Simulation summary

HSE06 run on YNi2Al2 in I4/mmm, no. 139, neutral Al on the Ni site (Al(Ni)) (4-fold site), 30-atom cell, from the pure elements (remark: doubtful: it includes the strain energy of another functional's geometry) finished: formation energy E_f = 0.35 eV
r²SCAN+SOC run on ScGe3 in Cmcm, (001) surface, 5.7 Å film (remark: doubtful) finished: electronic density of states near the Fermi level (within about 0.2 eV) = 0.583 states/eV per atom
PBEsol run on SrB2S4 in Cc, no. 9, S-site Cl (Cl(S)) (site 2 of 4), 1 in 24 finished: total magnetic moment per cell = 1 μB, maximum spin magnetic moment on a single atom = 0.199 μB
HSE12s run on MgCd4Se5 in Cm, no. 8, (010) facet, 6.4 Å film finished: ionisation energy = 6.33 eV
TASK run on Ag2Al2SSe3 in C2, no. 5, (100) facet, 16.3 Å film finished: ionisation energy = 6.60 eV
PET-OMat-S (machine-learned potential) run on FePd2Au in P4/mmm, no. 123 finished: bulk modulus B0 = 141 GPa
HSE06 run on WV2IrO8 in Imm2, no. 44 (remark: doubtful: it includes the strain energy of another functional's geometry) finished: formation energy per atom = -2.04 eV atom⁻¹
r²SCAN+rVV10 run on PtNiCu3 in Imm2, (010) surface, 7.0 Å film finished: electronic density of states near the Fermi level (within about 0.2 eV) = 0.815 states/eV per atom
SevenNet-l3i5 (machine-learned potential) run on FePdP in P4/nmm, no. 129 finished: G_VRH = 57.01 GPa, aggregate Young's modulus Y (VRH) = 157.6 GPa, single-crystal elastic constant C11 = 282.0 GPa, single-crystal elastic constant C12 = 163.4 GPa, single-crystal elastic constant C13 = 189.9 GPa, single-crystal elastic constant C33 = 397.7 GPa
r2SCAN run on ZnB2CrO6 in R-3, neutral O interstitial, 40-atom cell finished: largest atomic shift in the host crystal = 0.871 angstrom
HSE06+D3(BJ) run on Zr2PS2 in R-3m, sheet, 2 layers finished: calculated E_gap = 0.00 eV
r2SCAN run on LaCrP2O8 in P-3, no. 147 finished: maximum spin magnetic moment on a single atom = 2.555 μB